Formula; Space group; System; Theory; Result
Al3Co2Ti; P4/mmm, no. 123; -; GGA-PBEsol; lowest zone-center optical phonon frequency (negative if imaginary) 156.4 1/cm
BaFe2H6; P6/mmm, no. 191; (10-11)-oriented surface, 6.2 Å thin film; HSE; "DOS within ~0.2 eV of EF 0.078 states/eV per atom; DOS spin polarization near EF 35.35 %; maximum site-projected spin moment 2.898 Bohr magnetons"
O6Ti3V; Pm, no. 6; -; LDA; "DOS within ~0.4 eV of EF 0.454 states/eV per atom; maximum site-projected spin moment 0.000 Bohr magnetons"
BHf2N; Cmcm, no. 63; neutral hafnium-site vacancy (5-fold site), supercell of 32 atoms; MVS; DOS within ~0.4 eV of EF 0.235 states/eV per atom